Calculated properties

Formula & Space group & Case & Functional & Remark & Result \\
\hline
IrZrP & P-62m & (10-10) face, t$_{film}$ = 5.5 Å & rev-vdW-DF2 & doubtful: it includes the strain energy of another functional's geometry & surface energy 2.35 J/m2 \\
monoclinic FeAsO$_4$ & P2$_1$/c & (010) face, t$_{film}$ = 12.2 Å & vdW-DF & not the ground state & ionization energy 6.72 eV \\
BiSnCu & F-43m & In-on-Sn substitution, 1/8 substitution & r²SCAN & - & theoretical gap between filled and empty levels 0.000 eV \\
Ag2PdSnF8 & P-1 & (110) surface, 11.2 Å film & vdW-DF-cx & doubtful: it includes the strain energy of another functional's geometry & surface energy 0.26 J/m2 \\
Pt$_2$WMg & P4/mmm & Ag-on-Mg substitution, 1/8 substitution & GGA-PBEsol & - & substitution energy 0.76 eV \\
Ca$_4$Sb$_2$N & - & (100) film, approximately 10 Å thick, indexed in the ordered unit cell, with Sr on the outermost Ca sites & GGA-PBEsol & - & mean distance to the nearest neighbour 2.632 Å; height between the outermost atoms 8.019 Å; distance from a replaced site to the nearest atom of the rest of the film 2.564 Å \\
MoHfN & P4/nmm & Zr-on-Hf substitution, 25% Zr substitution & r²SCAN & - & density of states within about 0.4 eV of the Fermi level 0.377 states/eV per atom \\
Cd$_2$MgSe$_3$ & Cm & neutral interstitial Cd, 24-atom simulation cell, with respect to the elemental phases & r2SCAN-L & doubtful: it includes the strain energy of another functional's geometry & defect formation energy 2.72 eV \\